When InMe3 adsorbed on W(110), with half a layer of O in threefold hollows (2×1) (adsorbed as the whole molecule, 0.88 per square nanometre) is calculated with r2SCAN+rVV10 (remark: at best metastable, as a reacted form is lower in r2SCAN+rVV10), the shortest bond from adsorbate In to surface O is 2.45 Å, the largest change in In-C bond length on adsorption is 0.039 Å and the largest change in C-H bond length on adsorption is 0.020 Å.

We ran r2SCAN+rVV10 on (3-dimethylaminopropyl)dimethylindium adsorbed on bare β-Ga2O3(010) (adsorbed as the whole molecule, 0.73 per square nanometre) (remark: partly dissociated, with a bond stretched by over 18%; the surface is metastable, as it has a lower form; at best metastable, as a reacted form is lower in r2SCAN+rVV10) and found that its shortest bond from adsorbate In to surface O is 2.15 Å, its shortest bond from adsorbate C to surface Ga is 1.98 Å, its largest change in In-C bond length on adsorption is 1.757 Å, its largest change in In-N bond length on adsorption is 0.079 Å and its largest change in C-N bond length on adsorption is 0.011 Å.